Computed values

* yttrium at the [1-10] tilt Σ3 (112) symmetric coincidence-site-lattice grain boundary in BCC Mo, substituting on the most open Mo site, one solute atom per 0.73 nm²: DFT-r2SCAN (remark: this method missed its lab check) segregation energy relative to a substitutional site in bulk Mo (negative = favorable segregation) -0.21 eV
* V at the Mo(110)/β-Si3N4(0001) coincidence interface, substituting on the most open Mo site, one solute atom per 1.05 nm², matched at 15:2 surface cells, rotated by 19.5°, Si3N4 strained by 3.6% and 1.5%: DFT-r2SCAN (remark: not checked against measurements; an idealized interface, with no sites tried inside the Si3N4) segregation energy relative to a substitutional site in bulk Mo (negative = favorable segregation) 0.11 eV
* Ni at the coincidence-site interface joining Mo(110) to TiN(001), substituting for Mo 1.1 Å from the interface plane, one solute atom per 0.84 nm², matched at 12:10 surface cells, rotated by 26.2°, TiN strained by -1.9% and -4.1%: DFT-r2SCAN (remark: not checked against measurements; an idealized interface, with no sites tried inside the TiN) segregation energy relative to a substitutional site in bulk Mo (negative = favorable segregation) -0.95 eV